DFT results

With binary-encounter-Bethe (BEB) theory on Hartree-Fock orbitals with an ωB97M-V threshold, we obtain for gaseous PtBr(CO)2 (name: bromodicarbonylplatinum) (remark: not checked against measurements; Hartree-Fock's electronic state may differ from DFT's) a total electron-impact ionization cross section at 10 eV of 0.114 Å², a total electron-impact ionization cross section at 12 eV of 0.843 Å², a total electron-impact ionization cross section at 15 eV of 2.43 Å², a total electron-impact ionization cross section at 20 eV of 5.06 Å², a total electron-impact ionization cross section at 30 eV of 9.33 Å² and a total electron-impact ionization cross section at 50 eV of 13.0 Å².
With a collision-limit estimate on ωB97M-V//PBE0-D3(BJ), we obtain for the gas-phase reaction SiMe2(NMe2)2 → SiMe(NMe2)2 + Me (remark: not checked against measurements) a log₁₀ of the upper-bound high-pressure-limit rate coefficient in s⁻¹ at 200 °C of -24.4, a log₁₀ of the upper-bound high-pressure-limit rate coefficient in s⁻¹ at 300 °C of -16.8 and a log₁₀ of the upper-bound high-pressure-limit rate coefficient in s⁻¹ at 400 °C of -11.5.
With rev-vdW-DF2, we obtain for P-doped Cu(100) (one substitutional dopant, site 1.8 Å below the surface) a height of P relative to the top atomic plane of the clean surface of -1.76 Å, an off-site relaxation distance of phosphorus of 0.00 Å, a nearest P–Cu separation of 2.52 Å, a net Bader charge of P of -0.41 e and a maximum host-atom displacement of 0.06 Å.
With B3LYP-D4/C-PCM with no outer waters, we obtain for the neutral complex [Ru(NO₃)₃(H₂O)₃] in water (octahedral, doublet, ligand bound by 3 O; ligand, in any protonation state: nitrate) a distance from the most positive H to its bonded O atom of 0.974 Å, a zero-point energy of 332.4 kJ/mol and a number of atoms coordinated to Ru of 6.
Calculations on a vacant N site near the interface of Si₃N₄ on both polar faces of Al₀.₂₅Ga₀.₇₅N (3.3 Å into the Al0.25Ga0.75N from interface 2, the N face, (000-1), of Al0.25Ga0.75N against Si3N4, at a site bonded to 1 Al + 3 Ga, Fermi level at the VBM of Al0.25Ga0.75N, against N2 molecules) with HISS (remark: one site in one model; not checked against measurements) yield a defect formation energy in charge state +2 of -0.31 eV, a defect formation energy in charge state +1 of 0.93 eV, a defect formation energy in charge state 0 of 4.71 eV and a defect formation energy in charge state -1 of 7.53 eV.
With transition-state theory on optB88-vdW//r2SCAN+rVV10 (no better than guessing on published processes), we obtain for the initial uptake of MoCl5 after the inhibitor C6H6 (100 Pa; a full layer wherever it stays) on bare W(110) versus amorphous Si₃N₄ with surface densities of 4.3 nm⁻² NH₂ and 4.3 nm⁻² NH (precursor partial pressure 10 Pa) (remark: r2SCAN+rVV10 missed its lab check on sticking probabilities; first steps on ideal surfaces, not a film's selectivity; one patch of a glass that a learned potential made; the limits are for a further step that takes 1 s or no time; the slab has a lower form; this approach missed its lab check on selectivity; uptake on Si3N4 may be too high; uptake on W(110) is rough) a minimum log10 ratio of the uptake rate on W(110) to that on Si₃N₄ at 250 °C of -6.4, a minimum log10 ratio of the uptake rate on W(110) to that on Si₃N₄ at 550 °C of -6.3, an upper end of the range of log10(rate on W(110) / rate on Si₃N₄) for uptake at 250 °C of 0.0 and an upper end of the range of log10(rate on W(110) / rate on Si₃N₄) for uptake at 550 °C of -5.1.
With rev-vdW-DF2//r2SCAN+rVV10, we obtain for the reaction Mo(NtBu)2(NMe2)2 → C12H29MoN4* + H* (by C-H scission; Mo(NtBu)2(NMe2)2 = bis(tert-butylimido)bis(dimethylamido)molybdenum) on bare molybdenum(110) (cell footprint 1.54 nm²) (remark: not checked against measurements) an energy change from isolated reactants to adsorbed products, surface annealed of -5.51 eV.
With r2SCAN+SOC, we obtain for Lu₂AlSi₂ (lutetium aluminum silicide) in Immm (r²SCAN geometry, a < b < c setting) a specific Sharvin conductance, (111) plane of 0.518 ×10¹⁵ S/m².
Calculations on niccolite (NiAs) with TASK (remark: not checked against measurements; the lattice has imaginary phonons at 295 K in one or more functionals) yield a resistivity–mean free path product for transport along a, constant-λ approximation of 9.01 ×10⁻¹⁶ Ω m², a ρ₀λ product along c (constant mean free path approximation) of 7.82 ×10⁻¹⁶ Ω m² and a (ρ₀λ)_avg, average over transport directions, constant mean free path of 8.57 ×10⁻¹⁶ Ω m².
With harmonic transition-state theory on r2SCAN+rVV10//rev-vdW-DF2, we obtain for the reaction HCO* → CH* + O* on Ir(211) (remark: the same calculation in rev-vdW-DF2 missed its lab check on barriers) a lg(k_fwd/s⁻¹) at 200 °C of 2.6, a lg(k_fwd/s⁻¹) at 300 °C of 4.3, a lg(k_fwd/s⁻¹) at 400 °C of 5.5 and a log10 of the reverse rate constant in s⁻¹ at 300 °C, per site at unit coverages of 0.1.
Calculations on MeOH adsorbed on amorphous SiO2 with 4.1 Si-CH3 per nm² (0.69 intact molecules per nm²) with r2SCAN+rVV10 (remark: one small patch, and a learned potential made the glass) yield an E_def(surface) of 0.01 eV, an E(adsorbate in adsorbed geometry) − E(relaxed free adsorbate) of 0.01 eV, an interaction energy of the deformed adsorbate and surface of -0.45 eV, a nonlocal correlation contribution to the adsorption energy (dispersion) of -0.19 eV, a ΔE_ZPE on adsorption of 0.04 eV and a highest harmonic vibrational frequency of the adsorbate of 3751 cm⁻¹.
With DD-RSH-CAM, we obtain for the C_S defect in 3R-MoS₂ (lattice site of multiplicity 3 and Wyckoff letter a, bonded to 3 Mo, bond lengths averaging 2.40 Å) an emission linewidth at room temperature for electron capture by the 0 charge state of 0.26 eV.
With r2SCAN + T-matrix and Boltzmann transport, we obtain for Au on Ge's site in zinc-blende GeSi in F-43m (ordered model, charge -1, no free-carrier scattering, 1e20 defects/cm³) (remark: this method missed its lab check on dopants that give free carriers; rough, as its electronic state depends on the k-points; the real, disordered material conducts heat much less well; sensitive to a small gap between the defect's levels) an average mass-only phonon-defect scattering rate at 0.5 THz of 0.030 ns⁻¹, an average mass-only phonon-defect scattering rate at 1 THz of 0.65 ns⁻¹, an average mass-only phonon-defect scattering rate at 1.5 THz of 6.2 ns⁻¹, an average mass-only phonon-defect scattering rate at 2 THz of 83 ns⁻¹, an average mass-only phonon-defect scattering rate at 3 THz of 56 ns⁻¹ and an average mass-only phonon-defect scattering rate at 4 THz of 38 ns⁻¹.
Calculations on substitutional Tc on the Hf site in monoclinic hafnia in P2$_{1}$/c (overall spin moment 1 μB when the defect charge is +2, 2 μB when it is +1) with DD-r2SCAN (remark: such values missed their lab check) yield an emission linewidth at 0 K for electron capture by the +2 charge state of 0.53 eV.
Calculations on ZrO₂ in the tetragonal P42/nmc structure with Lu replacing 6.25% of the cations, charge-balanced by vacancies on 1.56% of the O sites (fully relaxed, single Zr₃₀Lu₂O₆₃ SQS) with HSE06 hybrid DFT (remark: the same calculation in r2SCAN+rVV10 missed its lab check) yield a direction-averaged clamped-strain static permittivity of 43.4, a smallest principal component of the clamped static dielectric tensor of 20.5, a middle principal static relative permittivity at fixed strain of 53.7 and an ε_max^S (static, largest principal value) of 55.9.
With DD-r2SCAN, we obtain for B on Si's site in 4H-SiC in P63mc (in its lowest form at each charge) (remark: not checked against measurements) a lowest diagonal component of the elastic dipole tensor in its principal axes, for charge state -1 and a Fermi level at the valence band edge (positive if it swells the crystal) of -10.4 eV, a middle of the three eigenvalues of the elastic dipole P, charge state q = -1, Fermi level pinned at the VBM, P > 0 for expansion of -10.4 eV and a maximum principal elastic dipole, charge -1, E_F − E_VBM = 0 (positive for expansion) of -5.8 eV.